Formula  Symmetry  Method  E_f [eV per atom]
LaAgTe2  P212121  MACE-MPA-0+D3(BJ) (machine-learned potential)  -0.97